Task: estimate the DFT-PBEsol result for Sr1 Zn5 (space group P6/mmm) (remark: doubtful).
Answer: density of states N(E) averaged over approximately EF ± 0.2 eV 0.346 states/eV per atom

Q: What does DFT (LDA) give for Al2 As3 In2 N1 (space group Amm2)?
A: The density of states N(E) averaged over approximately EF ± 0.2 eV is 0.128 states/eV per atom.

Task: estimate the DFT-r2SCAN result for Al1 Mo1 O4 (space group Cmmm).
Answer: density of states N(E) averaged over approximately EF ± 0.2 eV 0.212 states/eV per atom, direction-averaged Drude plasma frequency 2.504 eV and (ρλ)_avg over directions 34.63 10⁻¹⁶ Ω m²

Task: estimate the DFT (LDA) result for ε-TiO.
Answer: density of states N(E) averaged over approximately EF ± 0.2 eV 0.177 states/eV per atom